Calculated properties

Formula & Space group & System & Method & Result & measured \\
\hline
molybdenum manganese silicide Mo2Mn3Si & P63/mmc, #194 & - & r2SCAN+rVV10 & density 8.29 g cm⁻³; energy relative to competing phases 41 meV per atom; E_coh per atom 4.71 eV/atom; Fermi-level density of states 0.76 per eV per atom & - \\
Sr3SnO4 & Pa-3 & - & r²SCAN & density 5.39 g cm⁻³; energy relative to competing phases 50 meV per atom; E_coh per atom 5.09 eV/atom & - \\
Y3AlSb4 & P3m1 & no spin & r2SCAN+rVV10 & density 5.49 g cm⁻³; E_coh per atom 4.55 eV/atom; Fermi-level density of states 0.182 per eV per atom & - \\
manganese tungsten oxide Mn2WO7 & P3, #143 & - & r2SCAN+U+rVV10 & density 6.72 g cm⁻³; energy relative to competing phases 63 meV per atom & - \\
CoNi6Pd & Fm-3m & - & r²SCAN & density 9.55 g cm⁻³; energy relative to competing phases 43 meV per atom; E_coh per atom 4.56 eV/atom; Fermi-level density of states 0.97 per eV per atom & - \\
SrFeO2 & Cmcm & - & r²SCAN & density 4.89 g cm⁻³; energy relative to competing phases 126 meV per atom; E_coh per atom 5.22 eV/atom & - \\
palladium gallium sulfide PdGaS3 & Pnnm, #58 & - & r2SCAN+rVV10 & density 4.12 g cm⁻³; energy relative to competing phases 50 meV per atom; E_coh per atom 3.90 eV/atom & - \\
LaNiInRuO6 & P-1, #2 & - & r2SCAN+U & density 7.16 g cm⁻³; energy relative to competing phases 47 meV per atom & - \\
sodium zinc aluminum nitride NaZnAl2N3 & Pbca, #61 & - & r2SCAN+rVV10 & density 3.83 g cm⁻³; energy relative to competing phases 28 meV per atom; E_coh per atom 4.52 eV/atom & - \\
SrInO2(NO2) & P1, #1 & - & r²SCAN & density 4.79 g cm⁻³; energy relative to competing phases 159 meV per atom; E_coh per atom 4.49 eV/atom & - \\
bismuth iron oxide Bi2FeO5 & Cmc21, #36 & - & r2SCAN+U+rVV10 & density 8.22 g cm⁻³; energy relative to competing phases 124 meV per atom & - \\
strontium hafnium tin sulfide SrHfSnS5 & P21/m, #11 & - & r²SCAN & density 4.79 g cm⁻³; energy relative to competing phases 24 meV per atom; E_coh per atom 4.75 eV/atom & - \\
indium ruthenium oxide InRuO4 & Cmmm, #65 & - & r²SCAN & density 6.50 g cm⁻³; energy relative to competing phases 44 meV per atom; E_coh per atom 4.67 eV/atom & - \\
Co(H2PO2)Cl·H2O & Pbca & - & r2SCAN+U+rVV10 & density 2.64 g cm⁻³; energy relative to competing phases 15 meV per atom & - \\
gallium zirconium nitride GaZr3N5 & Pbam, #55 & - & r²SCAN & density 5.84 g cm⁻³; energy relative to competing phases 83 meV per atom; E_coh per atom 6.34 eV/atom & - \\
intermetallic NiPd4Au6 & C2/m, #12 & - & GGA-PBEsol & density 16.22 g cm⁻³; energy relative to competing phases 39 meV per atom; Fermi-level density of states 0.59 per eV per atom & - \\
Bi2MnSnS6 & Pmn21 & - & r2SCAN+rVV10 & density 5.67 g cm⁻³; energy relative to competing phases 22 meV per atom; E_coh per atom 3.63 eV/atom & - \\
HB3O5 & P21, #4 & - & r²SCAN & density 3.00 g cm⁻³; energy relative to competing phases 50 meV per atom; E_coh per atom 6.16 eV/atom & - \\
titanium vanadium arsenide TiVAs2 & P21/m, #11 & nonmagnetic calculation & r²SCAN & density 6.27 g cm⁻³; E_coh per atom 4.53 eV/atom; Fermi-level density of states 0.966 per eV per atom & - \\
Ni2TeS2 & P-1, #2 & - & r2SCAN+rVV10 & density 5.67 g cm⁻³; energy relative to competing phases 64 meV per atom; E_coh per atom 4.06 eV/atom; Fermi-level density of states 0.47 per eV per atom & - \\
HfNb2O5 & I-4m2 & - & r²SCAN & density 7.16 g cm⁻³; energy relative to competing phases 75 meV per atom; E_coh per atom 7.15 eV/atom; Fermi-level density of states 0.16 per eV per atom & - \\
BiVO4 (BVO) & C2221, #20 & - & r²SCAN & density 6.34 g cm⁻³; energy relative to competing phases 80 meV per atom; E_coh per atom 5.09 eV/atom & BiVO4 (pucherite, Pbcn): density 6.57 g/cm³ (calculated from X-ray cell) \\
Mn2Fe4O9 & C2/c & - & r2SCAN+U & density 5.20 g cm⁻³; energy relative to competing phases 25 meV per atom & - \\
lithium manganese arsenide LiMnAs & P4/nmm, #129 & - & r2SCAN+rVV10 & density 4.42 g cm⁻³; energy relative to competing phases -60 meV per atom; E_coh per atom 3.41 eV/atom & density 4.02 g/cm³ (LiMnP type, measured density) \\